- Ba2ZnCdSn2 in C2/m: SOGGA (remark: doubtful: it includes the strain energy of another functional's geometry) mixing energy relative to BaZnSn and BaCdSn in the P63/mmc structure 4.883 meV atom⁻¹